Simulation summary

| formula | case | theory | remark | result |
|---|---|---|---|---|
| SiO2 (amorphous, dried, strained exposed Si, 1.4 free OH/nm²) | reaction GeCl4 → GeCl3* + Cl* (opening one of the surface's Si-O bonds), lateral cell area: 1.45 nm² | rev-vdW-DF2//r²SCAN+rVV10 | r2SCAN+rVV10 missed its lab check on barriers; one patch of a glass that a learned potential made; the slab has a lower form | activation barrier from the adsorbed state 0.48 eV; apparent barrier (transition state vs. separated reactants) -0.01 eV |
| silicon (100) surface, 2×1 dimer reconstruction, with one hydrogen atom on each dimer atom | reaction MoO2Br2 → MoOBr2(H)* + O* (in which its Mo-O bond parts, with what it took from the surface in brackets), lateral cell area: 1.18 nm² | optB88-vdW//r²SCAN+rVV10 | r2SCAN+rVV10 missed its lab check on barriers | activation barrier from the adsorbed state 0.89 eV; apparent barrier (transition state vs. separated reactants) 0.32 eV; largest barrier from any local minimum along the path 1.03 eV |
| clean amorphous HfO2 surface | etch step (*F)3(*O)2(*OH)HfF → the surface without it + HfF4(g) (HfF4 leaving; once the site has reacted with 4 HF), lateral cell area of 1.19 nm² | RPBE//r²SCAN+rVV10 | not checked against measurements; one patch of a glass that a learned potential made; the products lie above the transition state; the saddle covers only part of the step | activation energy barrier 1.12 eV; E_a,overall (largest rise from any state to a later one, incl. desorption) 1.19 eV |
| otherwise hydrogen-terminated Si(110) surface | reaction CH3* + H* → CH4(g) (recombinative desorption) at two bonded surface atoms (Si-CH3 and Ge-H), 1.25 nm² slab cell | HSE06-D3(BJ)//r²SCAN+rVV10 with a CCSD(T) cluster correction | r2SCAN+rVV10 missed its lab check on barriers; a higher saddle may lie on the way | barrier height 2.89 eV; barrier for the back reaction of the adsorbed products 1.49 eV |